Task: estimate the DFT-LDA result for Al3TaNi2 (space group Cmmm) (lattice fixed to that of Ti2TaAl3).
Answer: density of electronic states g(E) within roughly 0.2 eV on either side of the Fermi level 0.632 states/eV per atom

Q: What does optB88-vdW give for La2Mg (space group C2/c)?
A: The density of electronic states g(E) within roughly 0.2 eV on either side of the Fermi level is 1.085 states/eV per atom.

Q: What does r2SCAN meta-GGA give for Ti3VCN3 (space group P4mm)?
A: The density of electronic states g(E) within roughly 0.2 eV on either side of the Fermi level is 0.482 states/eV per atom.

Q: What does WC give for RuTa2 (space group P-3m1)?
A: The density of electronic states g(E) within roughly 0.2 eV on either side of the Fermi level is 0.410 states/eV per atom.

Q: What does DFT-LDA give for AlZn2Mo (space group P4/mmm)?
A: The density of electronic states g(E) within roughly 0.2 eV on either side of the Fermi level is 0.647 states/eV per atom and the average electron speed at the Fermi level is 3.384 10⁵ m/s.

Task: estimate the GGA-PBEsol result for Mo2LaSi2C (space group P4/mmm).
Answer: density of electronic states g(E) within roughly 0.2 eV on either side of the Fermi level 0.486 states/eV per atom, Hill-averaged shear modulus GH 109.8 GPa, E_VRH 273.8 GPa, second-order elastic constant C11 405.7 GPa, second-order elastic constant C12 91.08 GPa and second-order elastic constant C13 85.79 GPa

Task: estimate the WC result for Ti3Ru4Cu (space group Pmmm) (on the lattice of Ti3Ru4Al).
Answer: density of electronic states g(E) within roughly 0.2 eV on either side of the Fermi level 0.721 states/eV per atom

Task: estimate the GGA-PBEsol result for ZnPtHfMg (space group F-43m).
Answer: density of electronic states g(E) within roughly 0.2 eV on either side of the Fermi level 0.450 states/eV per atom and average electron speed at the Fermi level 4.300 10⁵ m/s

Task: estimate the DFT-LDA result for NbRuMo2 (space group Imm2).
Answer: density of electronic states g(E) within roughly 0.2 eV on either side of the Fermi level 0.999 states/eV per atom and average electron speed at the Fermi level 3.745 10⁵ m/s

Task: estimate the HSE06 hybrid DFT result for ZnRh5 (space group P4/mmm) (+2.4% (001) biaxial strain, out-of-plane dimension fixed).
Answer: density of electronic states g(E) within roughly 0.2 eV on either side of the Fermi level 0.849 states/eV per atom, strain-induced change in total energy 25.08 meV atom⁻¹ and average in-plane stress (σxx + σyy)/2 (tensile > 0) 11.55 GPa

Task: estimate the r2SCAN meta-GGA result for ZrAuGa (space group P63mc).
Answer: density of electronic states g(E) within roughly 0.2 eV on either side of the Fermi level 0.281 states/eV per atom and relative energy E_rel (reference: F-43m structure) -38.62 meV atom⁻¹

Q: What does BEEF-vdW give for Ga2AuCu3Ca4 (space group Cm) ((001)-plane biaxial strain: +1%)?
A: The density of electronic states g(E) within roughly 0.2 eV on either side of the Fermi level is 0.480 states/eV per atom, the strain-induced change in total energy is 0.991 meV atom⁻¹ and the average in-plane stress (σxx + σyy)/2 (tensile > 0) is 0.833 GPa.